{"compound": "β-Si3N4(0001) terminated with 6.0 NH2 and 6.0 NH groups per nm²", "system": "reaction N-H* + N-Al(NH2)2* → (N)2Al(NH2)* + NH3 (condensation; following N-H* + AlMe3 → N-AlMe2* + CH4 and then N-AlMe2* + NH3 → N-AlMe(NH2)* + CH4 and then N-AlMe(NH2)* + NH3 → N-Al(NH2)2* + CH4; the grafted Al is bonded to one N and two NH2 of the surface), simulation box cross-sectional area: 1.50 nm2", "method": "r2SCAN+rVV10", "ΔZPE‡ [eV]": -0.09, "zero-point correction to ΔE_rxn to the separated products [eV]": -0.12}
{"compound": "otherwise H-covered Si(001)-2×1", "system": "reaction Si2Cl6(g) → Si2Cl5* + Cl* (dissociative adsorption) at neighbouring atoms of two dimers in one row (bare Si and bare Si), 2.36 nm² cell", "method": "r2SCAN+rVV10", "zero-point correction to E_a from the adsorbed state [eV]": -0.01, "ZPE(TS) − ZPE(separated reactants) [eV]": 0.00, "ΔZPE_ads before reaction [eV]": 0.02, "zero-point vibrational energy (ZPVE) correction to the reaction energy of the product relative to the separated reactants [eV]": 0.03}
{"compound": "Ge(100)-2×1 with the dangling bond of every dimer atom saturated by one F", "system": "etch step Br2(g) → Br (on a further Ge and a further Ge) + Br (on the site's own Ge), with the surface's Ge-Ge parted, and Ge-F formed (the first reaction of Br2 near the Ge-Ge back bond of (*Ge)2GeF2; once the site has reacted with 1 F2), simulation box with 1.28 nm² in-plane area", "method": "r2SCAN+rVV10", "ZPE(TS) − ZPE(adsorbed reactant) [eV]": -0.01, "ΔZPE (separated reactants → TS) [eV]": 0.01, "ZPE correction to E_ads (before reaction) [eV]": 0.01, "change in zero-point energy from the separated reactants to the product [eV]": 0.00}
{"compound": "α-cristobalite SiO2(101) with 4.9 Cl per nm²", "system": "etch step (*O)3SiCl + HCl(g) → (*O)2SiCl2 + *OH (HCl breaking the Si-O back bond), 1.63 nm² cell", "method": "r2SCAN+rVV10", "ZPE(TS) − ZPE(adsorbed reactant) [eV]": 0.08, "ΔZPE (separated reactants → TS) [eV]": 0.12, "ZPE correction to E_ads (before reaction) [eV]": 0.03, "change in zero-point energy from the separated reactants to the product [eV]": 0.13}
{"compound": "hydroxylated α-Al2O3(0001), with 15.3 bridging OH per nm²", "system": "reaction O-H* + Ti(C5Me5)(OMe)3 → O-Ti(C5Me5)(OMe)2* + MeOH (first ligand exchange), 1.37 nm² cell", "method": "r2SCAN+rVV10", "ΔE_ZPE for the forward barrier from the adsorbed state [eV]": -0.08, "ΔZPE (separated reactants → transition state) [eV]": -0.07, "ZPE correction to E_ads (before reaction) [eV]": 0.01}
{"compound": "InAs(001)-β2(2×4), clean", "system": "reaction H2O(g) → OH* + H* (dissociative adsorption; OH goes to the In atom and H to the As atom) at a threefold atom at the trench's edge and the dimer atom that it bears (bare In and bare As), slab model with a 2.96 nm² lateral cell", "method": "r2SCAN+rVV10", "zero-point correction to E_a from the adsorbed state [eV]": -0.17, "ZPE(TS) − ZPE(separated reactants) [eV]": -0.09, "ΔZPE_ads before reaction [eV]": 0.08, "zero-point vibrational energy (ZPVE) correction to the reaction energy of the product relative to the separated reactants [eV]": -0.03}